Calculated properties

## Cu2ZnGeTe2S2 (C2)
DFT-HSE06 results
HSE06 Fermi surface complexity factor for electrons: 1.1
m_e* (HSE06, lightest direction): 0.21 m0
effective mass m* of electrons along the axis of largest mass from the HSE06 hybrid functional: 0.27 m0
HSE06 minimum direct CB1–CB2 splitting near the CBM: 1.21 eV
assured N_v*K* for electrons (HSE06): 0.8
assured electron DOS mass m_de calculated with the HSE06 hybrid functional: 0.16 m0

## SiSe (C2/m)
DFT-HSE06 results
HSE06 Fermi surface complexity factor for electrons: 1.3
m_e* (HSE06, lightest direction): 0.21 m0
effective mass m* of electrons along the axis of largest mass from the HSE06 hybrid functional: 1.03 m0
HSE06 minimum direct CB1–CB2 splitting near the CBM: 1.27 eV
assured N_v*K* for electrons (HSE06): 1.3
assured electron DOS mass m_de calculated with the HSE06 hybrid functional: 0.45 m0

## ZnBeO2 (Pna21)
DFT-HSE06 results
HSE06 Fermi surface complexity factor for electrons: 1
m_e* (HSE06, lightest direction): 0.39 m0
effective mass m* of electrons along the axis of largest mass from the HSE06 hybrid functional: 0.44 m0
assured N_v*K* for electrons (HSE06): 1
assured electron DOS mass m_de calculated with the HSE06 hybrid functional: 0.40 m0
smallest vertical energy difference, up to 5 eV, between the electron band and the next band near the conduction band edge in HSE06: 3.53 eV

## BaYCuTe3 (Cmcm)
DFT-HSE06 results
HSE06 Fermi surface complexity factor for electrons: 1.2
m_e* (HSE06, lightest direction): 0.27 m0
effective mass m* of electrons along the axis of largest mass from the HSE06 hybrid functional: 0.77 m0
HSE06 minimum direct CB1–CB2 splitting near the CBM: 0.49 eV
assured N_v*K* for electrons (HSE06): 1.2
assured electron DOS mass m_de calculated with the HSE06 hybrid functional: 0.51 m0

## Zn2GeS4 (I-4)
DFT-HSE06 results
HSE06 Fermi surface complexity factor for electrons: 0.9
m_e* (HSE06, lightest direction): 0.27 m0
effective mass m* of electrons along the axis of largest mass from the HSE06 hybrid functional: 0.31 m0
HSE06 minimum direct CB1–CB2 splitting near the CBM: 0.78 eV
assured N_v*K* for electrons (HSE06): 0.9
assured electron DOS mass m_de calculated with the HSE06 hybrid functional: 0.26 m0

## SrAg2GeS4 (I222)
DFT-HSE06 results
HSE06 Fermi surface complexity factor for electrons: 1
m_e* (HSE06, lightest direction): 0.19 m0
effective mass m* of electrons along the axis of largest mass from the HSE06 hybrid functional: 0.41 m0
HSE06 minimum direct CB1–CB2 splitting near the CBM: 1.54 eV
assured N_v*K* for electrons (HSE06): 1
assured electron DOS mass m_de calculated with the HSE06 hybrid functional: 0.27 m0

## Tl3GeTe3 (P-1)
DFT-HSE06 results
HSE06 Fermi surface complexity factor for electrons: 1.3
m_e* (HSE06, lightest direction): 0.25 m0
effective mass m* of electrons along the axis of largest mass from the HSE06 hybrid functional: 0.77 m0
HSE06 minimum direct CB1–CB2 splitting near the CBM: 0.14 eV
assured N_v*K* for electrons (HSE06): 1
assured electron DOS mass m_de calculated with the HSE06 hybrid functional: 0.36 m0

## AgInSnS4 (Imma)
DFT-HSE06 results
HSE06 Fermi surface complexity factor for electrons: 0.9
m_e* (HSE06, lightest direction): 0.18 m0
effective mass m* of electrons along the axis of largest mass from the HSE06 hybrid functional: 0.20 m0
HSE06 minimum direct CB1–CB2 splitting near the CBM: 0.25 eV
assured N_v*K* for electrons (HSE06): 0.9
assured electron DOS mass m_de calculated with the HSE06 hybrid functional: 0.18 m0

## Ca3Ge2As4 (P21/c)
DFT-HSE06 results
HSE06 Fermi surface complexity factor for electrons: 3.5
m_e* (HSE06, lightest direction): 0.32 m0
effective mass m* of electrons along the axis of largest mass from the HSE06 hybrid functional: 1.64 m0
HSE06 minimum direct CB1–CB2 splitting near the CBM: 0.00 eV
assured N_v*K* for electrons (HSE06): 3.5
assured electron DOS mass m_de calculated with the HSE06 hybrid functional: 1.30 m0

## Ba2GeAs2 (P21/c)
DFT-HSE06 results
HSE06 Fermi surface complexity factor for electrons: 5.2
m_e* (HSE06, lightest direction): 0.28 m0
effective mass m* of electrons along the axis of largest mass from the HSE06 hybrid functional: 4.02 m0
HSE06 minimum direct CB1–CB2 splitting near the CBM: 0.13 eV
assured N_v*K* for electrons (HSE06): 5.2
assured electron DOS mass m_de calculated with the HSE06 hybrid functional: 1.70 m0

## stannite Cu2CdSiTe4 (I-42m)
DFT-HSE06 results
HSE06 Fermi surface complexity factor for electrons: 2.2
m_e* (HSE06, lightest direction): 0.23 m0
effective mass m* of electrons along the axis of largest mass from the HSE06 hybrid functional: 0.28 m0
HSE06 minimum direct CB1–CB2 splitting near the CBM: 0.77 eV
assured N_v*K* for electrons (HSE06): 1
assured electron DOS mass m_de calculated with the HSE06 hybrid functional: 0.15 m0

## K2Zn3Se4 (Ibam)
DFT-HSE06 results
HSE06 Fermi surface complexity factor for electrons: 1
m_e* (HSE06, lightest direction): 0.21 m0
effective mass m* of electrons along the axis of largest mass from the HSE06 hybrid functional: 0.23 m0
HSE06 minimum direct CB1–CB2 splitting near the CBM: 1.02 eV
assured N_v*K* for electrons (HSE06): 0.96
assured electron DOS mass m_de calculated with the HSE06 hybrid functional: 0.22 m0

## Sr3Ge2P4 (P21/c)
DFT-HSE06 results
HSE06 Fermi surface complexity factor for electrons: 3.6
m_e* (HSE06, lightest direction): 0.42 m0
effective mass m* of electrons along the axis of largest mass from the HSE06 hybrid functional: 3.08 m0
HSE06 minimum direct CB1–CB2 splitting near the CBM: 0.00 eV
assured N_v*K* for electrons (HSE06): 3.1
assured electron DOS mass m_de calculated with the HSE06 hybrid functional: 1.07 m0

## In3SbS6 (P21/m)
DFT-HSE06 results
HSE06 Fermi surface complexity factor for electrons: 1.6
m_e* (HSE06, lightest direction): 0.20 m0
effective mass m* of electrons along the axis of largest mass from the HSE06 hybrid functional: 1.87 m0
HSE06 minimum direct CB1–CB2 splitting near the CBM: 0.27 eV
assured N_v*K* for electrons (HSE06): 1.6
assured electron DOS mass m_de calculated with the HSE06 hybrid functional: 0.51 m0

## HgIn2O4 (Fd-3m)
DFT-HSE06 results
HSE06 Fermi surface complexity factor for electrons: 0.9
m_e* (HSE06, lightest direction): 0.18 m0
effective mass m* of electrons along the axis of largest mass from the HSE06 hybrid functional: 0.18 m0
assured N_v*K* for electrons (HSE06): 0.9
assured electron DOS mass m_de calculated with the HSE06 hybrid functional: 0.18 m0
smallest vertical energy difference, up to 5 eV, between the electron band and the next band near the conduction band edge in HSE06: 3.16 eV

## TlMoO2(PO4) (Fddd)
DFT-HSE06 results
HSE06 Fermi surface complexity factor for electrons: 1
m_e* (HSE06, lightest direction): 2.60 m0
effective mass m* of electrons along the axis of largest mass from the HSE06 hybrid functional: 7.60 m0
HSE06 minimum direct CB1–CB2 splitting near the CBM: 0.08 eV
assured N_v*K* for electrons (HSE06): 1
assured electron DOS mass m_de calculated with the HSE06 hybrid functional: 3.19 m0

## Al2GeSe (I-42d)
DFT-HSE06 results
HSE06 Fermi surface complexity factor for electrons: 1.8
m_e* (HSE06, lightest direction): 0.34 m0
effective mass m* of electrons along the axis of largest mass from the HSE06 hybrid functional: 0.45 m0
HSE06 minimum direct CB1–CB2 splitting near the CBM: 0.00 eV
assured N_v*K* for electrons (HSE06): 1.8
assured electron DOS mass m_de calculated with the HSE06 hybrid functional: 0.59 m0

## Mo2TeSe3 (P3m1)
DFT-HSE06 results
HSE06 Fermi surface complexity factor for electrons: 7.3
m_e* (HSE06, lightest direction): 0.51 m0
effective mass m* of electrons along the axis of largest mass from the HSE06 hybrid functional: 1.01 m0
HSE06 minimum direct CB1–CB2 splitting near the CBM: 0.46 eV
assured N_v*K* for electrons (HSE06): 3
assured electron DOS mass m_de calculated with the HSE06 hybrid functional: 1.39 m0

## scheelite SrWO4 (I41/a)
DFT-HSE06 results
HSE06 Fermi surface complexity factor for electrons: 1.2
m_e* (HSE06, lightest direction): 2.45 m0
effective mass m* of electrons along the axis of largest mass from the HSE06 hybrid functional: 9.61 m0
HSE06 minimum direct CB1–CB2 splitting near the CBM: 0.00 eV
assured N_v*K* for electrons (HSE06): 1.2
assured electron DOS mass m_de calculated with the HSE06 hybrid functional: 3.19 m0

## MgIn2GeN4 (I-42m)
DFT-HSE06 results
HSE06 Fermi surface complexity factor for electrons: 1
m_e* (HSE06, lightest direction): 0.17 m0
effective mass m* of electrons along the axis of largest mass from the HSE06 hybrid functional: 0.19 m0
HSE06 minimum direct CB1–CB2 splitting near the CBM: 2.55 eV
assured N_v*K* for electrons (HSE06): 1
assured electron DOS mass m_de calculated with the HSE06 hybrid functional: 0.17 m0

## MgZn3O4 (Cm)
DFT-HSE06 results
HSE06 Fermi surface complexity factor for electrons: 1
m_e* (HSE06, lightest direction): 0.29 m0
effective mass m* of electrons along the axis of largest mass from the HSE06 hybrid functional: 0.29 m0
assured N_v*K* for electrons (HSE06): 1
assured electron DOS mass m_de calculated with the HSE06 hybrid functional: 0.28 m0
smallest vertical energy difference, up to 5 eV, between the electron band and the next band near the conduction band edge in HSE06: 4.40 eV

## SrZnPF (P4/nmm)
DFT-HSE06 results
HSE06 Fermi surface complexity factor for electrons: 1.7
m_e* (HSE06, lightest direction): 0.19 m0
effective mass m* of electrons along the axis of largest mass from the HSE06 hybrid functional: 1.89 m0
HSE06 minimum direct CB1–CB2 splitting near the CBM: 0.57 eV
assured N_v*K* for electrons (HSE06): 1.7
assured electron DOS mass m_de calculated with the HSE06 hybrid functional: 0.39 m0

## Sc3MoN4 (P2/c)
DFT-HSE06 results
remark: without spin-orbit coupling
HSE06 Fermi surface complexity factor for electrons: 2.5
m_e* (HSE06, lightest direction): 0.50 m0
effective mass m* of electrons along the axis of largest mass from the HSE06 hybrid functional: 2.02 m0
HSE06 minimum direct CB1–CB2 splitting near the CBM: 0.19 eV
assured N_v*K* for electrons (HSE06): 2.5
assured electron DOS mass m_de calculated with the HSE06 hybrid functional: 1.50 m0

## ZnIn2Te4 (I-4)
DFT-HSE06 results
HSE06 Fermi surface complexity factor for electrons: 0.9
m_e* (HSE06, lightest direction): 0.14 m0
effective mass m* of electrons along the axis of largest mass from the HSE06 hybrid functional: 0.18 m0
HSE06 minimum direct CB1–CB2 splitting near the CBM: 0.29 eV
assured N_v*K* for electrons (HSE06): 0.9
assured electron DOS mass m_de calculated with the HSE06 hybrid functional: 0.14 m0